DFT results

A cobalt-vacancy complex in fcc nickel (in the lowest-energy configuration along its migration path) was studied in RPBE (remark: a rival form or path lies close; this method missed its lab check), where its relaxation volume ΔV_rel equals -3.9 Å^3.